Simulation summary

Calculations on HfNY in P-6m2, No. 187 with HSE06 hybrid DFT yield a B_0 of 122 GPa.

Calculations on AlB2-type B2Mg in P6/mmm, No. 191 with DFT-LDA (remark: without LO-TO splitting) yield a highest phonon wavenumber at q = 0 (without LO–TO splitting) of 708 1/cm.

With r2SCAN meta-GGA, we obtain for N5Nb3 in Cmcm, No. 63 an ε_∞ (isotropic average) of 11.47 and a mean long-wavelength refractive index of 3.387.

With AM05, we obtain for NbMo3CN3 in P3m1 (remark: doubtful: it includes the strain energy of another functional's geometry) a formation energy per atom of -0.6 eV atom⁻¹.

Calculations on B4BiP2Sb in P-4m2, No. 115 with r2SCAN meta-GGA yield a lowest ω_opt(Γ) (< 0 if imaginary) of 91.32 1/cm.

Calculations on Be3CdSe4 in P-43m, No. 215 with DFT (PBEsol) yield a highest Γ-point phonon frequency of the simulation cell of 524.0 1/cm and a mixing energy relative to BeSe and CdSe in the F-43m structure of 80.64 meV atom⁻¹.

Calculations on BaS3 in Aea2, No. 41 (uniaxial [010] strain of +2.4%) with r2SCAN meta-GGA yield a distance from barium to the furthest atom in its first coordination sphere of 3.490 Å and an average lateral strain of -1.023 %.

Calculations on ZrRuBr6 in P31m with vdW-DF2 yield an average volume per atom of 30 Å^3/atom.

Calculations on Ca3SnS4 in P4/mmm with HSE06 hybrid DFT yield a density of 3.230 g/cm3, a ⟨d_NN⟩ of 2.855 Å, a cell length a of 4.052 Å, a cell parameter along the c axis of 11.50 Å and a mean distance d_avg of the 6 nearest atoms from the Sn site of 2.880 Å.

Calculations on Al2NP in Pmc2_1, No. 26 with r2SCAN meta-GGA yield a m_e* of 0.26 m_0.

With r2SCAN meta-GGA, we obtain for GeIn4Sb2Te in I-42m, No. 121 a lowest ω_opt(Γ) (< 0 if imaginary) of 40.81 1/cm.

With r2SCAN meta-GGA, we obtain for AlNiCu in Imma (remark: doubtful: two programs disagree under PBEsol) a direction-averaged Drude plasma frequency of 4.546 eV.